Calculated properties

## amorphous In-Zn oxide (In:Zn = 5:1), In atom (bonded to 6 O; 3.99 Å from the defect) at an O vacancy holding one H (charge +1; as H on metal; the missing O was bonded to 3 In and 1 Zn; nearest metals In at 2.0 Å, Zn at 2.5 Å, In at 2.6 Å, In at 2.8 Å and In at 3.0 Å)
r2SCAN results
remark: such values missed their lab check, which had only other elements; a learned potential made the glass
¹¹⁵In nuclear quadrupole coupling constant (C_Q): -193 MHz
electric field gradient asymmetry parameter: 0.22

## loss of one Br atom from adsorbed SiBr2I to the surface, forming SiBrI* and Br*, on Si-terminated NbSi2(10-12)
harmonic transition-state theory on rev-vdW-DF2 results
remark: this method missed its lab check on barriers
log10 of the forward rate constant in s⁻¹ at 200 °C: 9.8
log10 of the forward rate constant in s⁻¹ at 300 °C: 10.3
log10 of the forward rate constant in s⁻¹ at 400 °C: 10.6
lg(k_rev/s⁻¹) at 300 °C, site-normalised, unit coverages: 6.6

## beta-lithium aluminide
r2SCAN results
remark: not checked against measurements
Li s-orbital share of the PDOS at EF: 28 %
percentage Li p character of the projected density of states at the Fermi level: 2 %
Al s-orbital share of the PDOS at EF: 28 %
percentage Al p character of the projected density of states at the Fermi level: 39 %
Al d contribution to the projected density of states at the Fermi level: 3 %

## CO2 adsorbed on CO-precovered Rh(111) with 6.0 CO per nm², slab cell with a surface area of 1.01 nm²
rev-vdW-DF2 results
longest O-C bond length in the adsorbate: 1.18 Å